PBEsol run on alpha-Ti finished: electronic density of states near the Fermi level (within about 0.2 eV) = 1.128 states/eV per atom, avg. Fermi velocity vF = 2.705 10⁵ m/s
r2SCAN+D3(BJ) run on Hf3Te2Se4 (Pm) finished: ρ = 7.455 g cm⁻³, average distance from each atom to its closest neighbor = 2.708 Å, lattice parameter a = 6.601 Å, unit-cell edge length b = 3.814 Å, c-axis length = 19.66 Å, β (conventional cell) = 95.12 °
rev-vdW-DF2 run on ScSb3Se4TeS (Pm) finished: mixing enthalpy with respect to Pm ScSb3Se4Te2 and Pm ScSb3Se4S2 = 2.380 meV/atom
MVS run on (110)-oriented MgAgBi surface (F-43m), 16.4 Å film finished: WF = 4.15 eV
HSE06 run on (001)-oriented Mg5In6Ga surface (Immm), 6.7 Å film (remark: doubtful: it includes the strain energy of another functional's geometry) finished: specific surface energy = 0.65 J m⁻²
TASK run on BaGd2O4 (Fd-3m), neutral barium interstitial (Ba_{i}), 28-atom cell (remark: doubtful) finished: net spin magnetisation per cell = 57.78 μB, largest atomic spin magnetic moment = 6.814 μB
PBEsol run on (001)-oriented LaPtAl surface (Pnma), 3.9 Å film finished: specific surface energy = 1.08 J m⁻²
LDA run on Al2BP2As (P3m1), silicon substitutional on aluminum (Si_{Al}) (site 4 of 4), 1 in 16 (remark: doubtful: it includes the strain energy of another functional's geometry) finished: ΔE_sub = 1.00 eV
rMS-RPBEl run on (110)-oriented SrLaCoH6 surface (F-43m), 10.3 Å film (remark: doubtful: it includes the strain energy of another functional's geometry) finished: specific surface energy = 0.63 J m⁻²
PBEsol run on MnPt3 (P63/mmc), (0001) surface, 6.7 Å film finished: electronic density of states near the Fermi level (within about 0.2 eV) = 1.133 states/eV per atom, largest atomic spin magnetic moment = 3.908 μB
r2SCAN run on Ta4Nb2VC7 (R3m), Si substituting for C (site 6 of 7), 14.3% Si finished: electronic density of states near the Fermi level (within about 0.4 eV) = 0.440 states/eV per atom
HSE06 run on NbCo (P63/mmc), neutral niobium vacancy (V_{Nb}) (6-fold site), 36-atom cell, Nb-rich (remark: doubtful: it includes the strain energy of another functional's geometry) finished: E_form = 3.19 eV
r2SCAN+SOC run on (110)-oriented Zr2TiNbN4 surface (P4mm), 8.9 Å film finished: electronic density of states near the Fermi level (within about 0.2 eV) = 0.357 states/eV per atom
r2SCAN run on (001)-oriented CoCu2 surface (P2/m), 18.5 Å film finished: specific surface energy = 1.92 J m⁻²
HSEsol run on imiterite (Ag2HgS2) (P21/c) finished: calculated lowest direct band-gap energy E_dir = 1.393 eV
HISS run on Cr2Co5Ir (I4/mmm) (remark: doubtful: the cell isn't fully relaxed) finished: V/N = 13.3 Å^3/atom
HISS run on (10-10)-oriented 2H-AgAlO2 surface, 12.5 Å film finished: calculated lowest direct band-gap energy E_dir = 4.146 eV
r2SCAN run on (100)-oriented Zr3N2 surface (Immm), 9.8 Å film finished: electronic density of states near the Fermi level (within about 0.2 eV) = 0.610 states/eV per atom
PBEsol run on tetragonal Sr2CoMoO6, sodium substitutional on strontium (Na_{Sr}), 1 in 6 (remark: not the ground state) finished: ΔE_sub = 3.15 eV
HISS run on WMoSSe3, sheet finished: calculated max. energy gap near EF = 2.208 eV, calculated ε(lowest unoccupied) − ε(highest occupied) = 2.208 eV
r2SCAN run on Pb2SnS2Se (P1), phosphorus substitutional on selenium (P_{Se}) (next to 3 Pb and 3 Sn), 1 in 6 finished: ΔE_sub = 1.34 eV
r2SCAN run on Li3Al2GaO6 (Cm) finished: ρ = 3.250 g cm⁻³, average distance from each atom to its closest neighbor = 1.777 Å, lattice parameter a = 5.269 Å, unit-cell edge length b = 9.124 Å, c-axis length = 5.407 Å, β (conventional cell) = 109.0 °
AM05 run on MgY2Rh4P3 (C222), Sb substituting for P (8-fold site), 1 in 9 finished: electronic density of states near the Fermi level (within about 0.4 eV) = 0.475 states/eV per atom
SG4 run on Ga3Al2NP4, slab cut parallel to the (010) plane, about 8 Å thick (on the ordered crystal's own axes), with Sb for the outermost P finished: conduction band minimum below the vacuum level = 3.78 eV
HSE06 run on Ta5Nb6Pd (Immm), neutral Nb vacancy (next to 1 Pd and 7 Ta), 24-atom cell finished: electronic density of states near the Fermi level (within about 0.4 eV) = 0.884 states/eV per atom
PBEsol run on Rb2MoO2S2 (C2/c), (001) surface, 12.7 Å film finished: conduction band minimum below the vacuum level = 3.39 eV
HSE06 run on (110)-oriented monoclinic V6C5 surface (C2/m), 8.4 Å film (remark: doubtful: it includes the strain energy of another functional's geometry) finished: specific surface energy = 3.10 J m⁻²
HSE06 run on (001)-oriented MgAgF4 surface (P21/c), 13.5 Å film (remark: doubtful: it includes the strain energy of another functional's geometry) finished: specific surface energy = 0.45 J m⁻²
vdW-DF-cx run on La5Ag4 (C2/m) finished: electronic density of states near the Fermi level (within about 0.2 eV) = 1.289 states/eV per atom
PET-OMat-S (machine-learned potential) run on SrCo4RhP2 (Immm) finished: polycrystalline shear modulus in the Voigt-Reuss-Hill approximation = 68.65 GPa, Hill Young's modulus EH = 174.3 GPa, frequency of the highest optical mode at Γ in the computed cell = 382.3 1/cm, mixing enthalpy with respect to Immm SrRh5P2 and Immm SrCo5P2 = -1.724 meV/atom, Voigt-Reuss-Hill Poisson ratio ν_VRH = 0.269, longitudinal sound velocity vl (polycrystalline) = 5.490 km s⁻¹
MS-B86bl run on (001)-oriented Nb6Mn5Ru surface (Immm), 6.5 Å film finished: net spin moment = 0.43 μB per atom
PBEsol run on LaYPdCu (F-43m) finished: frequency of the lowest Γ-point optical mode (negative values denote imaginary frequencies) = 53.38 1/cm